Calculations on a (100) film of BaPt2Zn4 (about 8 Å thick (on the ordered crystal's own axes), with Mg for the outermost Zn) with DFT-PBEsol yield a mean distance to the nearest neighbour of 2.610 Å, a height between the outermost atoms of 8.577 Å and a distance from a replaced site to the nearest atom of the rest of the film of 2.540 Å.
With DFT-PBEsol, we obtain for the (100) Cu2In2Sb surface in C2/m (8.6 Å thick layer) a mean distance to the nearest neighbour of 2.643 Å, a distance between the film's outermost nuclei of 7.067 Å and a shortest distance between two atoms of 2.461 Å.
Calculations on the (100) In4SnTe5 surface in I4/mmm (8.8 Å thick layer) with DFT-r2SCAN yield a mean distance to the nearest neighbour of 2.972 Å, a distance between the film's outermost nuclei of 7.714 Å and a shortest distance between two atoms of 2.865 Å.
With DFT-HSE06, we obtain for the (100) surface of Ba2SbSnP in P21/m (22.1 Å film) a mean distance to the nearest neighbour of 2.867 Å, a distance between the film's outermost nuclei of 19.32 Å and a shortest distance between two atoms of 2.562 Å.
Calculations on the (11-20) BaPtBi surface in P6_3/mmc (4.7 Å thick layer) with DFT-r2SCAN yield a mean distance to the nearest neighbour of 2.910 Å, a distance between the film's outermost nuclei of 3.522 Å and a shortest distance between two atoms of 2.694 Å.
Calculations on the (110) MnNiSn surface in F-43m (8.2 Å thick layer) with DFT-r2SCAN yield a mean distance to the nearest neighbour of 2.485 Å, a distance between the film's outermost nuclei of 6.309 Å and a shortest distance between two atoms of 2.455 Å.
With DFT-HSE06, we obtain for the (100) Sn2Te5 surface in C2/m (5.8 Å thick layer) a mean distance to the nearest neighbour of 2.820 Å, a distance between the film's outermost nuclei of 3.074 Å and a shortest distance between two atoms of 2.726 Å.
Calculations on a sheet of SrInBF6 in P1 (1 layer) with rVV10 yield a mean distance to the nearest neighbour of 1.813 Å, a height between the outermost atoms of 4.614 Å, a lattice constant a of 4.442 Å and a lattice constant b of 5.045 Å.
With DFT-HSE06, we obtain for the (11-20) Ca2AsI surface in R-3m (10.8 Å thick layer) a mean distance to the nearest neighbour of 2.958 Å, a distance between the film's outermost nuclei of 8.854 Å and a shortest distance between two atoms of 2.788 Å.
Calculations on a sheet of VSnSe4 in C2/m (1 layer) with r2SCAN+D3(BJ) yield a mean distance to the nearest neighbour of 2.560 Å, a height between the outermost atoms of 3.251 Å, a lattice constant a of 3.595 Å and a lattice constant b of 12.68 Å.
With DFT-r2SCAN, we obtain for the (110) Li8Pb3 surface in C2/m (8.1 Å thick layer) a mean distance to the nearest neighbour of 2.772 Å, a distance between the film's outermost nuclei of 6.872 Å and a shortest distance between two atoms of 2.397 Å.
With DFT-PBEsol, we obtain for the (100) surface of AuAsTe in P-1 (11.8 Å film) a mean distance to the nearest neighbour of 2.523 Å, a distance between the film's outermost nuclei of 10.42 Å and a shortest distance between two atoms of 2.438 Å.
With DFT-r2SCAN, we obtain for the (100) Hf5C4N surface in C2/m (18.7 Å thick layer) a mean distance to the nearest neighbour of 2.228 Å, a distance between the film's outermost nuclei of 17.46 Å and a shortest distance between two atoms of 2.078 Å.
With DFT-r2SCAN, we obtain for the (111) Rh6Al2B surface in Fm-3m (13.5 Å thick layer) a mean distance to the nearest neighbour of 2.163 Å, a distance between the film's outermost nuclei of 11.21 Å and a shortest distance between two atoms of 1.990 Å.
Calculations on the (100) VHfTaC3 surface in I4mm (6.3 Å thick layer) with DFT-r2SCAN yield a mean distance to the nearest neighbour of 2.076 Å, a distance between the film's outermost nuclei of 4.810 Å and a shortest distance between two atoms of 1.988 Å.
Calculations on the (11-20) Co2Sb3 surface in R-3c (9.6 Å thick layer) with DFT-r2SCAN yield a mean distance to the nearest neighbour of 2.443 Å, a distance between the film's outermost nuclei of 8.526 Å and a shortest distance between two atoms of 2.401 Å.
With DFT-r2SCAN, we obtain for the (001) LaAgZn2 surface in Pnma (15.3 Å thick layer) a mean distance to the nearest neighbour of 2.732 Å, a distance between the film's outermost nuclei of 13.60 Å and a shortest distance between two atoms of 2.557 Å.
With DFT-HSE06, we obtain for the (001) surface of K2HgCl4 in C2/m (6.9 Å film) a mean distance to the nearest neighbour of 2.769 Å, a distance between the film's outermost nuclei of 4.334 Å and a shortest distance between two atoms of 2.390 Å.
With DFT-r2SCAN, we obtain for the (101) Ruddlesden-Popper Sr3Fe2O6 surface (7.5 Å thick layer) (remark: not the ground state) a mean distance to the nearest neighbour of 2.071 Å, a distance between the film's outermost nuclei of 7.245 Å and a shortest distance between two atoms of 1.843 Å.
With DFT-HSE06, we obtain for the (010) surface of Cs2BaCd2O4 in C2/m (4.0 Å film) a mean distance to the nearest neighbour of 2.254 Å, a distance between the film's outermost nuclei of 2.888 Å and a shortest distance between two atoms of 2.030 Å.
Calculations on the (110) ordered W0.5Mo0.5Si surface in P4mm (13.4 Å thick layer) with DFT-r2SCAN yield a mean distance to the nearest neighbour of 2.558 Å, a distance between the film's outermost nuclei of 11.43 Å and a shortest distance between two atoms of 2.522 Å.
With DFT-r2SCAN, we obtain for the (11-20) Cu2FeAlO4 surface in P-3m1 (4.2 Å thick layer) a mean distance to the nearest neighbour of 1.807 Å, a distance between the film's outermost nuclei of 2.931 Å and a shortest distance between two atoms of 1.757 Å.
Calculations on the (100) WV2O6 surface in P4_2/mnm (7.0 Å thick layer) with DFT-r2SCAN yield a mean distance to the nearest neighbour of 1.858 Å, a distance between the film's outermost nuclei of 6.716 Å and a shortest distance between two atoms of 1.803 Å.
Calculations on the (11-20) KTlO2 surface in R-3m (6.9 Å thick layer) with DFT-HSE06 yield a mean distance to the nearest neighbour of 2.217 Å, a distance between the film's outermost nuclei of 5.928 Å and a shortest distance between two atoms of 2.021 Å.
Calculations on the (010) FeAsSe surface in P2_1/c (8.7 Å thick layer) with DFT-r2SCAN yield a mean distance to the nearest neighbour of 2.285 Å, a distance between the film's outermost nuclei of 7.518 Å and a shortest distance between two atoms of 2.228 Å.
Calculations on a (010) film of CaZrO3 (about 10 Å thick (on the ordered crystal's own axes), with Sr for the outermost Ca) with DFT-PBEsol yield a mean distance to the nearest neighbour of 2.116 Å, a height between the outermost atoms of 9.696 Å and a distance from a replaced site to the nearest atom of the rest of the film of 2.220 Å.
Calculations on a sheet of SrCaI4 in P2/m (2 layers) with HSE06+D3 yield a mean distance to the nearest neighbour of 3.179 Å, a height between the outermost atoms of 10.69 Å and a mean spacing of the layers of 7.100 Å.
Calculations on a (110) slab of ordered Mg0.8Zn0.2Ag (thickness ≈ 9 Å, Cd substituted for the outermost Mg) with DFT-PBEsol yield a mean distance to the nearest neighbour of 2.770 Å, a height between the outermost atoms of 7.121 Å and a distance from a replaced site to the nearest atom of the rest of the film of 2.835 Å.
With r2SCAN+D3(BJ), we obtain for a 2D form of Zr4TaS10 in C2/m (1L nanosheet) a mean distance to the nearest neighbour of 2.524 Å, a height between the outermost atoms of 2.960 Å, a lattice constant a of 3.606 Å and a lattice constant b of 31.34 Å.
Calculations on the (110) CuAu-type LiBi surface (11.8 Å thick layer) with DFT-PBEsol yield a mean distance to the nearest neighbour of 3.099 Å, a distance between the film's outermost nuclei of 9.323 Å and a shortest distance between two atoms of 3.061 Å.
Calculations on the (10-10) TiNb2Zn6 surface in P6/mmm (12.6 Å thick layer) with DFT-r2SCAN yield a mean distance to the nearest neighbour of 2.563 Å, a distance between the film's outermost nuclei of 10.89 Å and a shortest distance between two atoms of 2.389 Å.
Calculations on the (001) surface of YScN2 in I41/amd (7.0 Å film) with DFT-HSE06 yield a mean distance to the nearest neighbour of 2.223 Å, a distance between the film's outermost nuclei of 4.815 Å and a shortest distance between two atoms of 2.098 Å.